{"compound": "Sc3AsTe", "space_group": "P21/m, No. 11", "method": "OFR2", "electronic density of states near the Fermi level (within about 0.2 eV) [states/eV per atom]": 0.802}
{"compound": "(10-10) Hf6Sn2Ge surface", "space_group": "P-62m, No. 189", "system": "thickness t = 19.6 Å", "method": "GGA-PBEsol", "electronic density of states near the Fermi level (within about 0.2 eV) [states/eV per atom]": 0.682}